{"compound": "BaSr2As2S6", "space_group": "No. 9", "method": "r2SCAN, over all directions", "me* [mₑ]": 2.28}
{"compound": "GeSbO3(AsO4)", "space_group": "No. 4", "method": "r2SCAN+rVV10", "me* [mₑ]": 0.43}